Computed values

| crystal | space group | functional | result |
|---|---|---|---|
| monoclinic Ce4B2N5 | C2/m, #12 | r²SCAN | first-neighbor distance r(B–N) 1.48 Å; first-neighbor distance r(Ce–N) 2.39 Å |
| K3GdV2O8 | P21/m | r²SCAN | first-neighbor distance r(V–O) 1.67 Å; first-neighbor distance r(Gd–O) 2.29 Å; first-neighbor distance r(K–O) 2.55 Å |
| hexagonal Hf2CP | P63/mmc, #194 | r²SCAN | first-neighbor distance r(Hf–C) 2.34 Å; first-neighbor distance r(Hf–P) 2.63 Å |
| tetragonal ScSnNbO6 | P42nm, #102 | r²SCAN | first-neighbor distance r(Nb–O) 1.96 Å; first-neighbor distance r(Sn–O) 2.06 Å; first-neighbor distance r(Sc–O) 2.10 Å |